First-principles data

Crystal & Symmetry & System & Method & Migration energy E$_m$ for 3D diffusion of H_i [eV] \\
\hline
FeSn(BO$_3$)$_2$ & R$\bar{3}$, no. 148 & - & r2SCAN+U (on a learned potential's structures, which DFT didn't relax again where its forces were small, with any size correction from that potential's own relaxations) & 0.866 \\
zinc gallium aluminum oxide ZnGaAlO$_4$ & Imma, no. 74 & - & r2SCAN (on a learned potential's structures, which DFT didn't relax again where its forces were small, with any size correction from that potential's own relaxations) & 0.531 \\
praseodymium tantalum oxide PrTa$_3$O$_9$ & P2$_1$/m, no. 11 & - & r2SCAN (on a learned potential's structures, which DFT didn't relax again where its forces were small, with any size correction from that potential's own relaxations) & 1.986 \\
iron tungsten oxide Fe$_2$WO$_6$ & P4$_2$/mnm, no. 136 & ion: H, by: interstitial, directions: 3 & r2SCAN+U (on a learned potential's structures, which DFT didn't relax again where its forces were small, with any size correction from that potential's own relaxations) & 1.042 \\